Computed values

* LiRhAl2 (Cmme), (110) facet: PBEsol work function φ 3.6 eV
* Rh3Ge2 (P-3m1), (10-11) facet: r2SCAN work function φ 4.7 eV